Calculated properties

HfZrTiO6 (P3m1) by MACE-MPA-0 (machine-learned potential) => frequency of the lowest Γ-point optical mode (negative values denote imaginary frequencies) -90.13 cm-1
1T-palladium ditelluride, +3.6% biaxial strain in the (0001) plane, other dimensions held by CHGNet 0.3.0 (machine-learned potential) => frequency of the lowest Γ-point optical mode (negative values denote imaginary frequencies) 63.27 cm-1
ordered W0.5Mo0.5O3 (P4mm), at 4.5 GPa by DFT-PBE (remark: doubtful) => frequency of the lowest Γ-point optical mode (negative values denote imaginary frequencies) -259.1 cm-1
ordered In0.5Al0.5Sb (P-4m2), at 2 GPa by DFT (LDA) => frequency of the lowest Γ-point optical mode (negative values denote imaginary frequencies) 44.49 cm-1
ordered CuCl0.25I0.75 (Cm) by GFN1-xTB (tight binding) => frequency of the lowest Γ-point optical mode (negative values denote imaginary frequencies) 43.83 cm-1
ordered Hf0.4Zr0.6N (R-3m) by PET-OMAD-S (machine-learned potential) => frequency of the lowest Γ-point optical mode (negative values denote imaginary frequencies) 95.14 cm-1
nickel monosilicide (NiSi) (Pmmn), +3.6% biaxial strain in the (010) plane by DFT (LDA) => frequency of the lowest Γ-point optical mode (negative values denote imaginary frequencies) 180.0 cm-1
ordered W0.5Mo0.5S1.25Se0.75 (P3m1), +1.2% biaxial strain in the (0001) plane by PET-MAD-S 1.6+D3(BJ) (machine-learned potential) => frequency of the lowest Γ-point optical mode (negative values denote imaginary frequencies) 13.40 cm-1
CdZrBi2 (R-3m) by PET-OMat-S (machine-learned potential) => frequency of the lowest Γ-point optical mode (negative values denote imaginary frequencies) 12.50 cm-1
SnBi2Te4, sheet by DFT-PBEsol => frequency of the lowest Γ-point optical mode (negative values denote imaginary frequencies) 27.42 cm-1
Sn3SeTe2 (P-3m1), -0.75% biaxial strain in the (0001) plane by DFT-PBE => frequency of the lowest Γ-point optical mode (negative values denote imaginary frequencies) -50.51 cm-1
PtPd2CoSi4 (Pm) by MACE-MPA-0 (machine-learned potential) => frequency of the lowest Γ-point optical mode (negative values denote imaginary frequencies) 68.59 cm-1